CaCdNi5Zn5 in P3m1; DFT-r2SCAN; cell volume per atom: 14.5 Å3/atom
As3Sn4 in R-3m, #166, neutral tin-site vacancy (V(Sn)) (3-fold site), 28-atom host supercell; DFT-PBE; density of states within about 0.4 eV of the Fermi energy: 0.394 states/eV per atom
AlGaO3 in Cm, #8, oxygen-site nitrogen (N(O)) (next to 3 Ga), doped with 16.7% nitrogen; DFT-PBE; M_tot per cell: 1 μB; max. atomic spin moment ms: 0.291 μB
Ge2HfO8Zr in P422, #89, neutral oxygen-site vacancy (V(O)), 24-atom host supercell; DFT-PBEsol; largest host-atom relaxation distance: 0.338 Å